Calculated properties

| formula | case | method | remark | result |
|---|---|---|---|---|
| near-interface Ga dangling bond backed by three N, Al₂SiO₅ on GaN(0001) | at a depth of 0.8 Å in GaN, measured from interface 1 between its Ga face (0001) and Al₂SiO₅ | DFT-HSE06 | one site in one model; this method failed its lab check on Si and SiC | transition level above valence band of GaN (+1/0) 2.92 eV |
| a Ga vacancy near the interface of Al2O3 on GaN(0001) | 0.8 Å into the GaN from interface 1, the Ga face, (0001), of GaN against Al2O3, at a site bonded to 3 N + 1 O | TASK | one site in one model; a metastable level in HSE06; the defect moves or rebonds away from this site; includes a wider rearrangement of the stack; not converged with the cell's size; the same calculation in HSE06 missed its lab check | transition level above valence band of GaN (+2/+1) 1.36 eV; transition level above valence band of GaN (+2/-1) 1.13 eV |
| interstitial H in the near-interface region of a pseudomorphic Al₀.₂₅Ga₀.₇₅N/GaN(0001) heterostructure | 5.0 Å into the Al0.25Ga0.75N from interface 1, the Ga face, (0001), of GaN against Al0.25Ga0.75N, bonded to 1 N at charge +1, bonded to 1 Al + 2 Ga at charge -1 | HISS | one site in one model; a metastable level in HSE06; the same calculation in HSE06 missed its lab check | transition level above valence band of GaN (0/-1) 2.35 eV |
| N vacancy near the Si₃N₄/polar-GaN interfaces | a-Si₃N₄/GaN(0001) Ga-face, interface 1, 5.5 Å into the a-Si₃N₄, site bonded to 3 Si | TASK | one site in one model; a metastable level in HSE06; the defect moves or rebonds away from this site; the same calculation in HSE06 missed its lab check | transition level above valence band of GaN (+1/0) 2.77 eV |
| near-interface Ga vacancy in a pseudomorphic Al₀.₅Ga₀.₅N/GaN(0001) heterostructure | 6.0 Å from interface 2 into the Al₀.₅Ga₀.₅N facing the N-polar (0001̄) face of GaN, bonded to 4 N | HISS | one site in one model; one charge is only metastable; the defect moves or rebonds away from this site; a broken-symmetry spin state; the same calculation in HSE06 missed its lab check | transition level above valence band of GaN (+2/+1) -0.10 eV |
| oxygen vacancy near the HfO₂/GaN(0001) interface | a-HfO₂/GaN(0001) Ga-face, interface 1, 2.5 Å into the a-HfO₂, site bonded to 3 Hf | DFT-r2SCAN | one site in one model; one charge is only metastable; a lower structure may be missing; the same calculation in HSE06 missed its lab check | transition level above valence band of GaN (+2/+1) 3.21 eV |
| an N vacancy near the interface of SiO2 on the polar faces of GaN | 1.3 Å into the GaN from interface 1, the Ga face, (0001), of GaN against SiO2, at a site bonded to 4 Ga | TASK | one site in one model; the defect moves or rebonds away from this site; includes a wider rearrangement of the stack; the same calculation in HSE06 missed its lab check | transition level above valence band of GaN (+1/0) 2.11 eV; transition level above valence band of GaN (0/-1) 2.76 eV |